{"formula": "CaInZn2(101)", "sg": "Pmma", "case": "top layer Ca, then Zn", "xc": "r2SCAN", "work function Φ [eV]": 2.79}
{"formula": "Ge7Si25", "sg": "P1", "case": "(001) surface, ending in Ge3Si over 4 Si, from the bulk band edges", "xc": "HSE06", "electron affinity [eV]": 4.04}
{"formula": "Ag2F6La(010)", "sg": "C2/m", "case": "top layer Ag2F6La, then Ag2F6La", "xc": "r2SCAN", "surface energy [J/m2]": 0.36}
{"formula": "strontium tin oxide", "sg": "Cmcm", "case": "oxygen vacancy (V_O), crystallographic site 4c, frac. coords. [0, 0.93, 0.25]", "xc": "HSE06", "(+2/+1) defect level above the top of the valence band [eV]": 2.89, "(+2/+1) defect level below the bottom of the conduction band [eV]": 1.24, "(+1/0) defect level above the top of the valence band [eV]": 2.92, "(+1/0) defect level below the bottom of the conduction band [eV]": 1.21}
{"formula": "AuRbSe", "sg": "Cmcm", "case": "selenium vacancy (V_Se), optimal growth conditions for forming the defect", "xc": "r2SCAN+rVV10 with HSE06 band edges", "ΔHf (EF = E_VBM + Eg/2) [eV]": 1.60}
{"formula": "BiGaIn2S6", "sg": "P2_1/m", "case": "gallium-on-indium antisite defect (Ga_In), Wyckoff 2e, fractional coordinates (0.24, 0.25, 0.78), defect formation energy minimized over allowed chemical potentials", "xc": "r2SCAN+rVV10 with HSE06 band edges", "ΔHf (EF = E_VBM + Eg/2) [eV]": 0.39}
{"formula": "Hf2ZrN", "sg": "Cmmm", "case": "(110) surface, ending in half a plane of Zr over Hf", "xc": "r2SCAN", "surface energy [J/m2]": 2.18}
{"formula": "quaternary Heusler CrFeCoGa", "sg": "F-43m", "case": "(110) surface, ending in CrFeCoGa over CrFeCoGa", "xc": "r2SCAN", "work function Φ [eV]": 4.71}
{"formula": "Tl3VSe4", "sg": "I-43m", "case": "(100) surface, ending in 2 Se over Tl3V", "xc": "r2SCAN+rVV10", "surface energy [J/m2]": 0.31}
{"formula": "CoFeP(001)", "sg": "Pnma", "case": "top layer Fe, then P", "xc": "r2SCAN", "vertical relaxation of surface iron (negative towards the centre of the slab) [Å]": -0.06}
{"formula": "AuLa5Se4(001)", "sg": "Immm", "case": "top layer half a layer of LaSe, then LaSe, LaSe and LaAu and, on the other side, top layer half a layer of LaSe, then LaSe and LaAu", "xc": "r2SCAN+rVV10", "mean specific surface energy [J/m2]": 1.03, "directionally averaged mean tensile surface stress f [N/m]": 0.9}
{"formula": "CaF2", "sg": "Fm-3m", "case": "interstitial F next to interstitial H", "xc": "PBE0", "(+1/0) defect level above the top of the valence band [eV]": 1.08, "(0/-2) defect level above the top of the valence band [eV]": 7.35}